Simulation summary

YNi2GeP in I4mm; DFT-PBEsol; resistivity at 300 K 15.7 μΩ cm
Li3AlGa2O6 in P-31m; DFT-PBEsol (remark: without LO-TO splitting); top optical phonon 667 cm⁻¹
InAl2N3 in I-4m2, #119, -1.5% uniaxial strain along [110]; DFT-PBEsol (remark: without LO-TO splitting); top optical phonon 722 cm⁻¹
Au5Al3 in P4/mmm; MS-B86bl; density of states within about 0.2 eV of the Fermi level 0.254 states/eV per atom